Simulation summary

InGaZnO4 (amorphous, low density, 5.53 g/cm³), O atom (bonded to 1 In, 1 Ga and 2 Zn at 1.83 to 2.19 Å), defect-free, melt-quenched sample 8 by r2SCAN with semicore states (remark: such values missed their lab check; a learned potential made the glass) → nuclear quadrupole coupling constant C_Q of ¹⁷O -2.27 MHz
amorphous indium gallium oxide with an atomic In:Ga ratio of 1:5, O atom (bonded to 3 Ga at 1.85 to 1.95 Å), defect-free, melt-quenched sample 2 by HSE06 on r2SCAN geometries (remark: such values missed their lab check; a learned potential made the glass) → nuclear quadrupole coupling constant C_Q of ¹⁷O 5.86 MHz
amorphous 3:2:1 indium-gallium-zinc oxide, O atom (bonded to 3 In and 1 Zn; 3.95 Å from the defect) at an O vacancy holding two H (charge +2; as one H on metal and a hydroxyl; the missing O was bonded to 2 In, 1 Ga and 1 Zn; nearest metals Ga at 1.9 Å, Zn at 2.4 Å, In at 2.7 Å, In at 3.0 Å and In at 3.7 Å) by LAK on r2SCAN geometries (remark: such values missed their lab check; a learned potential made the glass) → nuclear quadrupole coupling constant C_Q of ¹⁷O 1.64 MHz
amorphous In-Ga oxide (In:Ga = 2:1), O atom (bonded to 2 In and 2 Ga; 3.22 Å from the defect) at interstitial H (charge +1; as a hydroxyl; nearest metals In at 2.4 Å, In at 2.6 Å, In at 2.7 Å, In at 2.7 Å and Ga at 2.9 Å) by r2SCAN (remark: such values missed their lab check; a learned potential made the glass) → nuclear quadrupole coupling constant C_Q of ¹⁷O -1.99 MHz, η (EFG) 0.89
amorphous 10:1:1 indium-gallium-zinc oxide, O atom (bonded to 3 In and 1 Zn; 3.52 Å from the defect) at an O vacancy (charge +2; the missing O was bonded to 4 In; nearest metals In at 2.3 Å, In at 2.4 Å, In at 2.4 Å, In at 2.8 Å and In at 3.4 Å) by r2SCAN (remark: such values missed their lab check; a learned potential made the glass) → nuclear quadrupole coupling constant C_Q of ¹⁷O 2.89 MHz, η (EFG) 0.61
amorphous indium zinc oxide with an atomic In:Zn ratio of 1:3, O atom (bonded to 1 In and 3 Zn; 3.09 Å from the defect) at an O vacancy holding one H (charge +1; as H on metal; the missing O was bonded to 1 In and 3 Zn; nearest metals Zn at 1.7 Å, In at 2.1 Å, Zn at 2.2 Å, Zn at 2.5 Å and Zn at 3.1 Å) by r2SCAN (remark: such values missed their lab check; a learned potential made the glass) → nuclear quadrupole coupling constant C_Q of ¹⁷O 2.24 MHz, η (EFG) 0.72
a-In2O3, O atom (bonded to 4 In; 3.59 Å from the defect) at an O vacancy holding one H (charge -1; as H on metal; the missing O was bonded to 3 In; nearest metals In at 1.4 Å, In at 1.9 Å, In at 2.3 Å, In at 3.1 Å and In at 3.8 Å) by LAK on r2SCAN geometries (remark: such values missed their lab check; a learned potential made the glass; metals trap two of the electrons, and in HSE06 such forms are almost never as stable as charge +1) → nuclear quadrupole coupling constant C_Q of ¹⁷O 2.34 MHz
amorphous 5:1:3 indium-gallium-zinc oxide, O atom (bonded to 1 In, 1 Ga and 1 Zn; 3.12 Å from the defect) at interstitial H (charge -1; as a hydroxyl; nearest metals Zn at 2.3 Å, Zn at 2.6 Å, Zn at 2.6 Å, In at 2.7 Å and Ga at 3.0 Å) by LAK on r2SCAN geometries (remark: such values missed their lab check; a learned potential made the glass; it may ionize in a larger cell; metals trap two of the electrons, and in HSE06 such forms are almost never as stable as charge +1) → nuclear quadrupole coupling constant C_Q of ¹⁷O 3.75 MHz
amorphous In-Ga-Zn oxide (In:Ga:Zn = 1:3:6), O atom (bonded to 2 Ga and 1 Zn; 2.89 Å from the defect) at an O vacancy holding one H (charge +1; as H on metal; the missing O was bonded to 2 Ga and 1 Zn; nearest metals Ga at 1.8 Å, Zn at 2.3 Å, Ga at 2.3 Å, Zn at 3.1 Å and Ga at 3.1 Å) by HSE06 on r2SCAN geometries (remark: such values missed their lab check; a learned potential made the glass) → nuclear quadrupole coupling constant C_Q of ¹⁷O 5.62 MHz
amorphous In-Ga-Zn oxide (In:Ga:Zn = 1:1:2), O atom (bonded to 1 In, 1 Ga and 1 Zn; 2.85 Å from the defect) at interstitial H (charge -1; as H on metal; nearest metals Ga at 1.6 Å, Zn at 2.1 Å, Zn at 3.0 Å, In at 3.2 Å and Zn at 3.3 Å) by HSE06 on r2SCAN geometries (remark: such values missed their lab check; a learned potential made the glass; usually not the lowest form at this charge; includes a lasting rearrangement of the glass) → nuclear quadrupole coupling constant C_Q of ¹⁷O 4.64 MHz
amorphous In-Ga-Zn oxide (In:Ga:Zn = 2:2:1), O atom (bonded to 2 In, 1 Ga and 1 Zn; 2.70 Å from the defect) at interstitial H (charge -1; as H on metal; nearest metals Ga at 1.7 Å, Zn at 1.7 Å, In at 3.0 Å, Ga at 3.0 Å and In at 3.2 Å) by LAK on r2SCAN geometries (remark: such values missed their lab check; a learned potential made the glass; usually not the lowest form at this charge; includes a lasting rearrangement of the glass; the sign means little, as η is near 1) → nuclear quadrupole coupling constant C_Q of ¹⁷O 1.60 MHz
amorphous 3:1:2 indium-gallium-zinc oxide, O atom (bonded to 3 In; 3.37 Å from the defect) at interstitial H (charge -1; as a hydroxyl; nearest metals Zn at 2.4 Å, Zn at 2.4 Å, Zn at 2.5 Å, In at 2.8 Å and In at 2.9 Å) by HSE06 on r2SCAN geometries (remark: such values missed their lab check; a learned potential made the glass; metals trap two of the electrons, and in HSE06 such forms are almost never as stable as charge +1) → nuclear quadrupole coupling constant C_Q of ¹⁷O 4.78 MHz
amorphous In-Ga-Zn oxide (In:Ga:Zn = 1:1:4), O atom (bonded to 1 Ga and 2 Zn at 1.79 to 1.95 Å), defect-free, quenched sample 4 by HSE06 on r2SCAN geometries (remark: such values missed their lab check; a learned potential made the glass; the sign means little, as η is near 1) → nuclear quadrupole coupling constant C_Q of ¹⁷O 3.96 MHz
amorphous 2:1:2 indium-gallium-zinc oxide, O atom (bonded to 3 In and 1 Ga; 2.86 Å from the defect) at interstitial H (charge +1; as a hydroxyl; nearest metals Ga at 2.3 Å, Ga at 2.3 Å, Zn at 2.7 Å, In at 2.8 Å and Zn at 3.0 Å) by LAK on r2SCAN geometries (remark: such values missed their lab check; a learned potential made the glass) → nuclear quadrupole coupling constant C_Q of ¹⁷O -2.27 MHz
amorphous gallium zinc oxide with an atomic Ga:Zn ratio of 5:1, O atom (bonded to 2 Ga and 1 Zn; to 3 Ga and 1 Zn without the defect; 1.90 Å from the defect) at an O vacancy (charge 0; the missing O was bonded to 3 Ga; nearest metals Ga at 1.5 Å, Ga at 1.6 Å, Ga at 2.2 Å, Ga at 3.4 Å and Ga at 3.7 Å) by LAK on r2SCAN geometries (remark: such values missed their lab check; a learned potential made the glass) → nuclear quadrupole coupling constant C_Q of ¹⁷O 5.04 MHz
amorphous indium zinc oxide with an atomic In:Zn ratio of 1:1, O atom (bonded to 2 In and 2 Zn; 3.48 Å from the defect) at interstitial H (charge -1; as a hydroxyl; nearest metals In at 2.7 Å, In at 2.7 Å, In at 2.9 Å, In at 3.1 Å and Zn at 3.1 Å) by LAK on r2SCAN geometries (remark: such values missed their lab check; a learned potential made the glass; it may ionize in a larger cell; metals trap two of the electrons, and in HSE06 such forms are almost never as stable as charge +1; includes a lasting rearrangement of the glass) → nuclear quadrupole coupling constant C_Q of ¹⁷O -3.20 MHz
a-Ga2O3, O atom (bonded to 3 Ga; 3.09 Å from the defect) at interstitial H (charge +1; as a hydroxyl; nearest metals Ga at 2.4 Å, Ga at 2.5 Å, Ga at 2.8 Å, Ga at 3.3 Å and Ga at 3.3 Å) by r2SCAN (remark: such values missed their lab check; a learned potential made the glass; includes a lasting rearrangement of the glass) → nuclear quadrupole coupling constant C_Q of ¹⁷O 5.32 MHz, η (EFG) 0.29
amorphous In-Zn oxide (In:Zn = 1:5), O atom (bonded to 1 In and 2 Zn; 2.77 Å from the defect) at an O vacancy holding one H (charge -1; as H on metal; the missing O was bonded to 3 In; nearest metals In at 2.1 Å, In at 2.1 Å, In at 2.3 Å, In at 3.5 Å and Zn at 3.5 Å) by r2SCAN (remark: such values missed their lab check; a learned potential made the glass; it may ionize in a larger cell; metals trap two of the electrons, and in HSE06 such forms are almost never as stable as charge +1) → nuclear quadrupole coupling constant C_Q of ¹⁷O 4.39 MHz, η (EFG) 0.50
amorphous In-Ga-Zn oxide (In:Ga:Zn = 2:3:1), O atom (bonded to 2 In and 2 Zn; 3.50 Å from the defect) at an O vacancy holding one H (charge -1; as H on metal; the missing O was bonded to 2 In, 1 Ga and 1 Zn; nearest metals In at 1.5 Å, In at 1.8 Å, In at 2.6 Å, In at 2.8 Å and Ga at 3.4 Å) by HSE06 on r2SCAN geometries (remark: such values missed their lab check; a learned potential made the glass; metals trap two of the electrons, and in HSE06 such forms are almost never as stable as charge +1; the sign means little, as η is near 1) → nuclear quadrupole coupling constant C_Q of ¹⁷O 1.47 MHz
amorphous 5:1:6 indium-gallium-zinc oxide, O atom (neighbours In at 2.09 Å (which has 4 O), In at 2.15 Å (5 O), In at 2.21 Å (5 O), In at 2.44 Å (6 O); 1.77 Å from the defect) at an O vacancy (charge +2; the missing O was bonded to 4 In; nearest metals In at 1.7 Å, In at 2.1 Å, In at 2.3 Å, In at 2.5 Å and Zn at 3.2 Å) by r2SCAN (remark: such values missed their lab check; a learned potential made the glass; includes a lasting rearrangement of the glass) → nuclear quadrupole coupling constant C_Q of ¹⁷O -3.01 MHz, η (EFG) 0.82
amorphous 4:2:3 indium-gallium-zinc oxide, O atom (bonded to 2 In, 1 Ga and 1 Zn; 2.64 Å from the defect) at an O vacancy (charge +2; the missing O was bonded to 2 In, 1 Ga and 1 Zn; nearest metals Zn at 2.0 Å, In at 2.2 Å, Ga at 2.3 Å, In at 2.6 Å and Zn at 3.1 Å) by LAK on r2SCAN geometries (remark: such values missed their lab check; a learned potential made the glass; the sign means little, as η is near 1) → nuclear quadrupole coupling constant C_Q of ¹⁷O -1.62 MHz
amorphous In-Ga-Zn oxide (In:Ga:Zn = 1:2:1), O atom (bonded to 2 In and 2 Ga; 2.57 Å from the defect) at an O vacancy (charge 0; the missing O was bonded to 3 In and 1 Ga; nearest metals In at 1.3 Å, Ga at 2.0 Å, In at 2.4 Å, In at 2.5 Å and Zn at 3.1 Å) by LAK on r2SCAN geometries (remark: such values missed their lab check; a learned potential made the glass) → nuclear quadrupole coupling constant C_Q of ¹⁷O 1.75 MHz
amorphous In-Ga-Zn oxide (In:Ga:Zn = 1:3:2), O atom (bonded to 1 In, 1 Ga and 2 Zn; 3.42 Å from the defect) at interstitial H (charge -1; as a hydroxyl; nearest metals Zn at 2.4 Å, In at 2.7 Å, In at 2.8 Å, Ga at 2.8 Å and Ga at 3.0 Å) by r2SCAN (remark: such values missed their lab check; a learned potential made the glass; it may ionize in a larger cell; metals trap two of the electrons, and in HSE06 such forms are almost never as stable as charge +1) → nuclear quadrupole coupling constant C_Q of ¹⁷O 1.17 MHz, η (EFG) 0.76
amorphous In-Ga-Zn oxide (In:Ga:Zn = 1:4:1), O atom (bonded to 2 Ga and 1 Zn; to 3 Ga without the defect; 2.55 Å from the defect) at an O vacancy (charge +2; the missing O was bonded to 1 In and 2 Ga; nearest metals Ga at 1.7 Å, Ga at 2.1 Å, In at 2.8 Å, Zn at 3.0 Å and Ga at 3.4 Å) by HSE06 on r2SCAN geometries (remark: such values missed their lab check; a learned potential made the glass) → nuclear quadrupole coupling constant C_Q of ¹⁷O 4.47 MHz